First-principles data

rhombohedral Pt3B2 [R-3c], (10-10) slab, 6.8 Å thick film | MGGAC | calculated band gap Eg: 0.00 eV
tetragonal FeRhCo2 [I-4m2], (100) slab, 5.4 Å thick film | HSE06 | calculated band gap Eg: 0.00 eV
monoclinic Li2NbO3 [C2/m], (010) slab, 8.8 Å thick film | HSE12+SOC | calculated band gap Eg: 2.79 eV
Ca2Bi2O4IBr [Pm] | HSE06 | calculated band gap Eg: 4.05 eV